Computed values

| formula | space group | functional | strain at the best simple match to MgAl2O4(001) that keeps its symmetry [%] |
|---|---|---|---|
| Mn2FeCoNi2 | No. 99 | r2SCAN meta-GGA | 1.3 |